First-principles data

compound  system  theory  remark  result
SiH2F2* → SiHF2* + H* on the Si-terminated Mo5Si3(110) surface  -  harmonic transition-state theory on RPBE//rev-vdW-DF2  the barrier may be too low, as DFT didn't follow the whole path; it probably has a faster way to split  log10 of the forward rate constant in s⁻¹ (200 °C) 12.5; log10 of the forward rate constant in s⁻¹ (300 °C) 12.5; log10 of the forward rate constant in s⁻¹ (400 °C) 12.5; log10 of the backward rate constant in s⁻¹ (300 °C, per site at unit coverages) 6.5; log10 of the reaction probability per collision from the gas (300 °C) -0.1
gallium arsenide  Si_As-Si_As pair, charge -1, spin 1/2, about C2v symmetry, nucleus: As with 4 Ga at 2.45 to 2.46 Å, 4.01 Å from the atom with the most spin, mean of 2 alike  PBEsol on HSE06 geometries  probably depends on the cell's size; rough, as it's sensitive to the k-mesh; the isotropic part lacks core polarization; in a test radical the isotropic part was over 25% off the all-electron value  isotropic ⁷⁵As hyperfine coupling a -3.99 MHz; axial ⁷⁵As hyperfine coupling b (A∥ = a + 2b) 5.95 MHz